Within PBEsol ΔSCF on r²SCAN+rVV10 geometries, a Hf atom (in ClHf; bonded to Cl, and to 4 O of the surface) of the adsorbed product of the step O-H* + (O)2HfCl2* → (O)3HfCl* + HCl (earlier: HfCl4 binds at O-H and loses Cl as HCl, then the grafted group loses Cl as HCl to another O-H) on hydroxylated monoclinic HfO2(001) surface (7.6 bridging OH/nm²) (adsorbed at an areal density of 0.95/nm²) (remark: its lab check passed, but had no case like this; the product may have lower forms; less sure for a transition metal in a compound) is found to have a Hf 4f7/2 CLS relative to the substrate component of -0.29 eV.